First-principles data

Cd2ZnTe3 (space group Cc), valence-band holes
functional: r2SCAN with spin–orbit coupling
Seebeck coefficient at 600 K and a carrier concentration of 1e+18 cm⁻³: 561 μV/K
Seebeck coefficient at 600 K and a carrier concentration of 1e+19 cm⁻³: 364 μV/K
Seebeck coefficient at 600 K and a carrier concentration of 1e+20 cm⁻³: 180 μV/K
Seebeck coefficient at 600 K and a carrier concentration of 1e+21 cm⁻³: 60 μV/K

alpha-V2O5 (space group Pmmn), valence-band holes
functional: r2SCAN with spin–orbit coupling
Seebeck coefficient at 600 K and a carrier concentration of 1e+18 cm⁻³: 796 μV/K
Seebeck coefficient at 600 K and a carrier concentration of 1e+19 cm⁻³: 597 μV/K
Seebeck coefficient at 600 K and a carrier concentration of 1e+20 cm⁻³: 400 μV/K
Seebeck coefficient at 600 K and a carrier concentration of 1e+21 cm⁻³: 211 μV/K

LiAlSe2 (space group Pna2_1), electrons in the conduction band
functional: HSE06 with spin–orbit coupling
Seebeck coefficient at 600 K and a carrier concentration of 1e+18 cm⁻³: -498 μV/K
Seebeck coefficient at 600 K and a carrier concentration of 1e+19 cm⁻³: -315 μV/K
Seebeck coefficient at 600 K and a carrier concentration of 1e+20 cm⁻³: -199 μV/K
Seebeck coefficient at 600 K and a carrier concentration of 1e+21 cm⁻³: -89 μV/K

Na2W4O13 (space group C2/m), valence-band holes
functional: HSE06 with spin–orbit coupling
Seebeck coefficient at 600 K and a carrier concentration of 1e+18 cm⁻³: 751 μV/K
Seebeck coefficient at 600 K and a carrier concentration of 1e+19 cm⁻³: 552 μV/K
Seebeck coefficient at 600 K and a carrier concentration of 1e+20 cm⁻³: 354 μV/K
Seebeck coefficient at 600 K and a carrier concentration of 1e+21 cm⁻³: 156 μV/K

rock-salt LaAs (space group Fm-3m), valence-band holes
functional: HSE06 with spin–orbit coupling
Seebeck coefficient at 600 K and a carrier concentration of 1e+18 cm⁻³: -45 μV/K
Seebeck coefficient at 600 K and a carrier concentration of 1e+19 cm⁻³: -37 μV/K
Seebeck coefficient at 600 K and a carrier concentration of 1e+20 cm⁻³: 42 μV/K
Seebeck coefficient at 600 K and a carrier concentration of 1e+21 cm⁻³: 80 μV/K

Ba2SrWO6 (space group C2/m), valence-band holes
functional: HSE06 with spin–orbit coupling
Seebeck coefficient at 600 K and a carrier concentration of 1e+18 cm⁻³: 791 μV/K
Seebeck coefficient at 600 K and a carrier concentration of 1e+19 cm⁻³: 593 μV/K
Seebeck coefficient at 600 K and a carrier concentration of 1e+20 cm⁻³: 396 μV/K
Seebeck coefficient at 600 K and a carrier concentration of 1e+21 cm⁻³: 207 μV/K

NbO2 (space group P2_1/c), valence-band holes
functional: r2SCAN with spin–orbit coupling
remark: The undoped crystal's own electrons and holes change the coefficient by 10 μV/K or more up to 10¹⁹ per cm³ at 600 K and up to 10²⁰ at 900 K, and the second set's often at heavier doping and lower temperature too. Those values, of which some even have their sign reversed, hang on the gap, and on giving electrons and holes the same relaxation time. r2SCAN usually makes a gap too narrow. HSE06 gives these bands a gap of 1.16 eV
Seebeck coefficient at 600 K and a carrier concentration of 1e+18 cm⁻³: -257 μV/K
Seebeck coefficient at 600 K and a carrier concentration of 1e+19 cm⁻³: 108 μV/K
Seebeck coefficient at 600 K and a carrier concentration of 1e+20 cm⁻³: 335 μV/K
Seebeck coefficient at 600 K and a carrier concentration of 1e+21 cm⁻³: 169 μV/K

CaTaO2N (space group Pmc21), electrons
functional: r2SCAN with spin–orbit coupling
Seebeck coefficient at 600 K and a carrier concentration of 1e+18 cm⁻³: -630 μV/K
Seebeck coefficient at 600 K and a carrier concentration of 1e+19 cm⁻³: -434 μV/K
Seebeck coefficient at 600 K and a carrier concentration of 1e+20 cm⁻³: -257 μV/K
Seebeck coefficient at 600 K and a carrier concentration of 1e+21 cm⁻³: -127 μV/K

Ba(N3)2 (space group P2_1/m), valence-band holes
functional: r2SCAN with spin–orbit coupling
remark: The holes are so heavy that they may hop rather than move in bands, which the calculation assumes
Seebeck coefficient at 600 K and a carrier concentration of 1e+18 cm⁻³: 794 μV/K
Seebeck coefficient at 600 K and a carrier concentration of 1e+19 cm⁻³: 596 μV/K
Seebeck coefficient at 600 K and a carrier concentration of 1e+20 cm⁻³: 399 μV/K
Seebeck coefficient at 600 K and a carrier concentration of 1e+21 cm⁻³: 212 μV/K

AgAlGeS4 (space group I-4), valence-band holes
functional: HSE06 with spin–orbit coupling
Seebeck coefficient at 600 K and a carrier concentration of 1e+18 cm⁻³: 761 μV/K
Seebeck coefficient at 600 K and a carrier concentration of 1e+19 cm⁻³: 563 μV/K
Seebeck coefficient at 600 K and a carrier concentration of 1e+20 cm⁻³: 366 μV/K
Seebeck coefficient at 600 K and a carrier concentration of 1e+21 cm⁻³: 178 μV/K

Sc2Ge2O7 (space group Fd-3m), electrons
functional: r2SCAN with spin–orbit coupling
Seebeck coefficient at 600 K and a carrier concentration of 1e+18 cm⁻³: -810 μV/K
Seebeck coefficient at 600 K and a carrier concentration of 1e+19 cm⁻³: -612 μV/K
Seebeck coefficient at 600 K and a carrier concentration of 1e+20 cm⁻³: -414 μV/K
Seebeck coefficient at 600 K and a carrier concentration of 1e+21 cm⁻³: -219 μV/K

Y3TaO7 (space group Cmcm), electrons in the conduction band
functional: HSE06 with spin–orbit coupling
Seebeck coefficient at 600 K and a carrier concentration of 1e+18 cm⁻³: -717 μV/K
Seebeck coefficient at 600 K and a carrier concentration of 1e+19 cm⁻³: -519 μV/K
Seebeck coefficient at 600 K and a carrier concentration of 1e+20 cm⁻³: -323 μV/K
Seebeck coefficient at 600 K and a carrier concentration of 1e+21 cm⁻³: -138 μV/K

LaAuTeS (space group R-3m), electrons in the conduction band
functional: r2SCAN with spin–orbit coupling
remark: The undoped crystal's own electrons and holes change the coefficient by 10 μV/K or more up to 10¹⁹ per cm³ at 300 K, up to 10¹⁹ at 600 K and up to 10¹⁹ at 900 K, and the second set's often at heavier doping and lower temperature too. Those values hang on the gap, and on giving electrons and holes the same relaxation time. r2SCAN can close a real gap
Seebeck coefficient at 600 K and a carrier concentration of 1e+18 cm⁻³: -44 μV/K
Seebeck coefficient at 600 K and a carrier concentration of 1e+19 cm⁻³: -66 μV/K
Seebeck coefficient at 600 K and a carrier concentration of 1e+20 cm⁻³: -45 μV/K

Ba2YAg5S6 (space group C2/m), valence-band holes
functional: HSE06 with spin–orbit coupling
Seebeck coefficient at 600 K and a carrier concentration of 1e+18 cm⁻³: 597 μV/K
Seebeck coefficient at 600 K and a carrier concentration of 1e+19 cm⁻³: 400 μV/K
Seebeck coefficient at 600 K and a carrier concentration of 1e+20 cm⁻³: 214 μV/K
Seebeck coefficient at 600 K and a carrier concentration of 1e+21 cm⁻³: 87 μV/K

C10H8AgClN2 (space group C2/c), electrons in the conduction band
functional: r2SCAN with spin–orbit coupling
remark: The undoped crystal's own electrons and holes change the coefficient by 10 μV/K or more up to 10¹⁸ per cm³ at 900 K, and the second set's often at heavier doping and lower temperature too. Those values hang on the gap, and on giving electrons and holes the same relaxation time. r2SCAN usually makes a gap too narrow. HSE06 gives these bands a gap of 2.67 eV; The electrons are so heavy that they may hop rather than move in bands, which the calculation assumes
Seebeck coefficient at 600 K and a carrier concentration of 1e+18 cm⁻³: -786 μV/K
Seebeck coefficient at 600 K and a carrier concentration of 1e+19 cm⁻³: -588 μV/K
Seebeck coefficient at 600 K and a carrier concentration of 1e+20 cm⁻³: -389 μV/K
Seebeck coefficient at 600 K and a carrier concentration of 1e+21 cm⁻³: -187 μV/K

SiTe (space group Cm), electrons
functional: HSE06 with spin–orbit coupling
Seebeck coefficient at 600 K and a carrier concentration of 1e+18 cm⁻³: -610 μV/K
Seebeck coefficient at 600 K and a carrier concentration of 1e+19 cm⁻³: -413 μV/K
Seebeck coefficient at 600 K and a carrier concentration of 1e+20 cm⁻³: -228 μV/K
Seebeck coefficient at 600 K and a carrier concentration of 1e+21 cm⁻³: -79 μV/K